DFT results

1. trigonal CsRbPtC₂(112̄0) surface (space group P3m1, #156), 5.5 Å slab: HSE12 VBM depth below vacuum 1.65 eV
2. monoclinic Si (elemental silicon) (space group P2₁/m, #11), (110) surface, hydrogen-terminated film, 9.7 Å thick: LDA VBM depth below vacuum 4.85 eV
3. ZnAlPS, film with its surfaces parallel to the (112̄0) planes, thickness: approx. 13 Å, indexing: ordered cell, substitution: Sb for outermost P: optB86b-vdW VBM depth below vacuum 5.59 eV
4. NaCdSbS3 (space group C2/c), (001) surface, 16.5 Å film: SOGGA VBM depth below vacuum 4.58 eV
5. monoclinic HfSn₄S₉Se (space group Cm, #8), two-dimensional (2D) nanosheet, 1L: rVV10 VBM depth below vacuum 6.28 eV
6. orthorhombic Rb₂CdO₂(001) surface (space group Pbcn, #60), 9.4 Å slab: r2SCAN VBM depth below vacuum 3.28 eV
7. Ga₄TeSeS₂, two-dimensional (2D) nanosheet: LDA (remark: doubtful) VBM depth below vacuum 5.78 eV
8. orthorhombic MgH₂OCl₂(001) surface (space group Pnma, #62), 5.6 Å slab: HSE06 VBM depth below vacuum 6.78 eV
9. TiS3 (space group Cmcm), sheet, 2 layers: HLE17 VBM depth below vacuum 6.91 eV
10. orthorhombic FrAuSe(100) surface (space group Cmcm, #63), 14.6 Å slab: TASK VBM depth below vacuum 3.85 eV
11. monoclinic Hf₂TiS₅Se (space group Cm, #8), two-dimensional (2D) nanosheet, 3L: LDA VBM depth below vacuum 6.10 eV
12. hexagonal YH₃O₃(0001) surface, 3.5 Å slab: HSE12s VBM depth below vacuum 7.41 eV